First-principles data

Experimentally, unstrained InSe (hexagonal) has a hole mass of 0.5 m_e (in the basal plane). According to r2SCAN+D3(BJ), InSe (indium monoselenide) in C2/m, #12 (-1.5% biaxial strain in the (100) plane) (remark: doubtful: it relaxed to a cell whose proportions differ from the given one's by over 8%) has a hole effective mass (harmonic mean over directions) of 0.302 m0, a total energy per atom referenced to zero strain of 2.176 meV per atom and a mean in-plane normal stress in the tension-positive convention of -0.881 GPa.
At the PBEsol+D3(BJ)-ATM level, orthorhombic perovskite barium titanate (+5.4% shear strain between [001] and [010]) (remark: doubtful) shows a hole effective mass (harmonic mean over directions) of 1.186 m0, a total energy per atom referenced to zero strain of 5.450 meV per atom and a shear stress σ$_{s}$ of 3.051 GPa.
At the r2SCAN+D3(BJ) level, CH$_{4}$N$_{2}$Se in P$\bar{4}$2$_{1}$m, #113 (+3% biaxial strain in the (001) plane, other dimensions held) (remark: doubtful) shows a hole effective mass (harmonic mean over directions) of 2.335 m0.
At the r2SCAN level, MoO$_{8}$V$_{2}$ in P1, #1 (P1 order) shows a hole effective mass (harmonic mean over directions) of 1.962 m0.
At the PBEsol level, CO2 in Pa-3 (remark: doubtful) shows a hole effective mass (harmonic mean over directions) of 5.287 m0.
According to r2SCAN, O$_{6}$PbSn$_{2}$Sr in P4/nbm, #125 has a hole effective mass (harmonic mean over directions) of 1.360 m0 and a total energy with respect to the I$\bar{4}$2m-ordered phase of 0.993 meV per atom.
According to N12, C6H7N3O3 in P21/c (+0.8% biaxial strain in the (001) plane) (remark: doubtful) has a hole effective mass (harmonic mean over directions) of 5.629 m0.
According to rVV10, C$_{8}$H$_{14}$O$_{4}$ in P1, #1 (at 0.5 GPa) (remark: doubtful) has a hole effective mass (harmonic mean over directions) of 4.209 m0.
At the r2SCAN+D3(BJ) level, Al2IBr in C2/m (on the lattice of Ga2IBr) shows a hole effective mass (harmonic mean over directions) of 0.318 m0.
At the PBEsol level, HfO$_{8}$Sn$_{3}$ in C222, #21 (on the lattice of Sn3GeO8) shows a hole effective mass (harmonic mean over directions) of 2.090 m0.
At the PBEsol level, AsBBaS$_{4}$ in C2/m, #12 shows a hole effective mass (harmonic mean over directions) of 1.261 m0.
According to PBEsol, CrCsTe$_{2}$ in R3m, #160 has a hole effective mass (harmonic mean over directions) of 1.780 m0, a G$_{Hill}$ of 20.98 GPa, a Hill-averaged Young's modulus of 52.74 GPa, an elastic stiffness constant C$_{11}$ of 62.47 GPa, an elastic stiffness constant C$_{12}$ of 22.63 GPa and an elastic stiffness constant C$_{13}$ of 21.87 GPa.
According to BLYP+D3, C12H8O4S4 in C2221 (+1.2% biaxial strain in the (001) plane) (remark: doubtful) has a hole effective mass (harmonic mean over directions) of 9.107 m0.
At the PBEsol level, O$_{6}$SnTa$_{2}$ in C2/m, #12 (-2.4% biaxial strain in the (001) plane, other dimensions held) shows a hole effective mass (harmonic mean over directions) of 1.564 m0, a total energy per atom referenced to zero strain of 16.38 meV per atom and a mean in-plane normal stress in the tension-positive convention of -7.448 GPa.
At the PBEsol level, Al$_{5}$As$_{5}$B$_{2}$P$_{2}$ in R3m, #160 (+1% biaxial strain in the (0001) plane) (remark: doubtful: the gap is so narrow that the bands may be inverted) shows a hole effective mass (harmonic mean over directions) of 0.269 m0.
According to PBEsol, IrKS$_{2}$ in P6$_{3}$/mmc, #194 has a hole effective mass (harmonic mean over directions) of 0.920 m0, a G$_{Hill}$ of 40.94 GPa, a Hill-averaged Young's modulus of 104.2 GPa, an elastic stiffness constant C$_{11}$ of 174.3 GPa and an elastic stiffness constant C$_{12}$ of 65.16 GPa.
At the HSE06+D3 level, MoSe$_{4}$Te$_{2}$W$_{2}$ in P3m1, #156 (+1.5% biaxial strain in the (0001) plane, other dimensions held) (remark: doubtful) shows a hole effective mass (harmonic mean over directions) of 0.939 m0.
According to TM, CsAlAsH in P3m1 (+2.4% biaxial strain in the (0001) plane) has a hole effective mass (harmonic mean over directions) of 1.272 m0, a total energy per atom referenced to zero strain of 7.187 meV per atom and a mean in-plane normal stress in the tension-positive convention of 1.985 GPa.
At the PBEsol level, Mg$_{2}$Pb$_{3}$S$_{3}$Se$_{2}$ in Imm2, #44 shows a hole effective mass (harmonic mean over directions) of 0.243 m0.
At the revTPSS level, Na$_{2}$Se$_{4}$SnZn in I$\bar{4}$2m, #121 shows a hole effective mass (harmonic mean over directions) of 0.610 m0.
At the PBEsol level, La2TaNbO8 in P-1 (on the lattice of Lu2TaNbO8) shows a hole effective mass (harmonic mean over directions) of 1.151 m0.
According to r2SCAN, NiAs-type MgTe in P63/mmc (+4.5% biaxial strain in the (0001) plane) has a hole effective mass (harmonic mean over directions) of 0.301 m0, a total energy per atom referenced to zero strain of 33.25 meV per atom and a mean in-plane normal stress in the tension-positive convention of 4.216 GPa.
According to PBEsol+D3(BJ), H$_{3}$PSe$_{4}$ in Cm, #8 has a hole effective mass (harmonic mean over directions) of 1.206 m0.
At the PBEsol level, BeMgMn$_{2}$Te$_{4}$ in Cm, #8 (+1.5% uniaxial strain along [010]) (remark: doubtful) shows a hole effective mass (harmonic mean over directions) of 1.011 m0.
At the r2SCAN+D3(BJ) level, C10H8N2S in P-1 (remark: doubtful) shows a hole effective mass (harmonic mean over directions) of 3.362 m0.
According to vdW-DF2, RbSbTe$_{2}$ in R3m, #160 has a hole effective mass (harmonic mean over directions) of 1.366 m0, a G$_{Hill}$ of 12.51 GPa, a Hill-averaged Young's modulus of 31.92 GPa, an elastic stiffness constant C$_{11}$ of 39.22 GPa and an elastic stiffness constant C$_{12}$ of 15.37 GPa.
At the PBEsol level, Cu$_{3}$Na$_{3}$S$_{6}$Sb$_{2}$Se$_{2}$ in P1, #1 shows a hole effective mass (harmonic mean over directions) of 0.621 m0.
At the PBEsol level, ordered In$_{0.5}$Ga$_{0.25}$Al$_{0.25}$P in R3m, #160 shows a hole effective mass (harmonic mean over directions) of 0.209 m0.
According to PBEsol, ordered Ga$_{2.5}$Al$_{0.5}$BN$_{4}$ in P3m1, #156 (at 12 GPa) has a hole effective mass (harmonic mean over directions) of 0.677 m0.
At the r2SCAN level, C$_{8}$H$_{4}$Cr$_{2}$O$_{8}$P$_{2}$ in Cmce, #64 (remark: doubtful) shows a hole effective mass (harmonic mean over directions) of 5.330 m0.
According to PBEsol, BaGeO$_{8}$V$_{2}$ in P$\bar{3}$m1, #164 (remark: doubtful) has a hole effective mass (harmonic mean over directions) of 1.964 m0.
At the r2SCAN level, BaNaSe$_{3}$Y in Cmcm, #63 shows a hole effective mass (harmonic mean over directions) of 0.573 m0.